Calculations on the (010) surface of Ag<sub>2</sub>CrGaF<sub>8</sub> (Cmmm, #65) (t<sub>film</sub> = 11.4 Å) with PBEsol yield a theoretical band gap E<sub>g</sub> of 1.3 eV.
Calculations on a sheet of UO<sub>2</sub>Br (Cmcm, #63) (2 ML) with HSE06+D3(BJ) yield a theoretical band gap E<sub>g</sub> of 2.4 eV.